DFT results

Formula; Symmetry; Method; Reflectance (450 nm) [%]; Reflectance (550 nm) [%]; Reflectance (633 nm) [%]; Reflectance (650 nm) [%]
SrZnBi₂; I4/mmm; r2SCAN+rVV10; 55; 43; 36; 34
Cd₃In; Pm3̄m; DFT-r2SCAN; 89; 90; 91; 91
Y₆RuPd₅; Cmmm; DFT-r2SCAN; 42; 48; 54; 55
Ba₂PdZn₆Al; R3̄m; DFT-r2SCAN; 58; 61; 60; 62
Hf₂MoIr; Fm3̄m; DFT-r2SCAN; 47; 50; 54; 54
HfTiAl₆; P4/mmm; DFT-r2SCAN; 50; 48; 45; 47
ScCoRh2B; P4/mmm; DFT-r2SCAN; 56; 59; 54; 54
ZrIr₂Zn; P4/mmm; DFT-r2SCAN; 54; 56; 56; 56